DFT results

At the HISS level, the point defect Hg_Zn in tetragonal ZrCo2Zn (No. 123) (1 in 8) shows a D(E) averaged from about 0.4 eV below to about 0.4 eV above EF of 0.170 states/eV per atom.